Computed values

Task: estimate the MS1 result for Fe4Co8SiGe3 (Pm-3m).
Answer: electronic DOS in a window of about ±0.4 eV centered on the Fermi energy 0.443 states/eV per atom, spin polarization P close to the Fermi level -25.77 % and maximum spin magnetic moment on a single atom 3.074 Bohr magnetons

Task: estimate the SevenNet-l3i5 (machine-learned potential) result for ZnHg4Se2Te3 (I-4m2).
Answer: min. optical phonon freq. at Γ (imag. as negative) 14.12 cm^-1